{"formula": "NiTbGe2", "sg": "Immm", "xc": "r2SCAN", "energy of formation [eV/atom]": -0.75}
{"formula": "Ba4NaSb3O12", "sg": "Im-3m", "xc": "the study of doping limits (r2SCAN, against HSE06's band edges)", "n-type doping limit below the conduction-band bottom [eV]": -0.49, "p-type doping limit above the valence-band top [eV]": 1.24}
{"formula": "Ti5WC6", "sg": "C2/m", "case": "(131) surface", "xc": "RPBE", "adsorption energy of whole H2O in RPBE [eV]": -0.26}
{"formula": "MgZn3O4", "sg": "I-42m", "xc": "r2SCAN+rVV10", "energy of formation [eV/atom]": -1.96}
{"formula": "Co4Mn3Ge", "sg": "I4/mmm", "xc": "r2SCAN", "density [g/cm³]": 8.55, "energy above competing phases [meV/atom]": 37, "cohesive energy [eV/atom]": 4.25, "states at Fermi level [per eV per atom]": 0.63}
{"formula": "(10-10)-oriented MoMg3O6 surface", "sg": "R3", "case": "atoms: as cut, against: water", "xc": "r2SCAN+rVV10", "semilocal ionisation energy [eV]": 5.51, "semilocal electron affinity [eV]": 2.69}
{"formula": "Sr26BaO27", "sg": "Fm-3m", "xc": "r2SCAN0", "net moment [μB/atom]": 0.00}
{"formula": "(010)-oriented Co3Y surface", "sg": "Cmcm", "xc": "r2SCAN", "surface energy [J/m2]": 1.55}
{"formula": "kesterite ZnCu2GeTe4", "case": "point defect N(i)", "xc": "the study of a defect (r2SCAN, against HSE06's band edges)", "defect's formation energy in mid-gap, under the growth that favours it [eV]": 3.59, "interstitial's formation energy in mid-gap, from its element [eV]": 2.56}
{"formula": "Zn9Co3Sc", "sg": "C2/m", "xc": "r2SCAN", "volume [Å³/atom]": 13.8}
{"formula": "Pt2HfSi", "sg": "Cmcm", "xc": "r2SCAN", "density [g/cm³]": 15.59, "energy above competing phases [meV/atom]": 12, "cohesive energy [eV/atom]": 6.69, "states at Fermi level [per eV per atom]": 0.34}
{"formula": "MoZrO5", "sg": "C2/c", "xc": "DD-r2SCANH with spin-orbit coupling", "theoretical band gap [eV]": 4.92}
{"formula": "AgGaI4", "sg": "I-4", "xc": "r2SCAN+rVV10", "net moment [μB/atom]": 0.00}
{"formula": "lacunar spinel Mo4AlS8", "sg": "F-43m", "xc": "r2SCAN", "theoretical band gap [eV]": 0.32}
{"formula": "AuIrTe4", "sg": "P2/m", "xc": "r2SCAN+rVV10", "density [g/cm³]": 9.37, "energy above competing phases [meV/atom]": -23, "cohesive energy [eV/atom]": 3.77, "states at Fermi level [per eV per atom]": 0.15}
{"formula": "AlMg3Sr2", "sg": "P63/mmc", "xc": "r2SCAN+rVV10", "density [g/cm³]": 2.65, "energy above competing phases [meV/atom]": 19, "cohesive energy [eV/atom]": 2.32, "states at Fermi level [per eV per atom]": 0.59}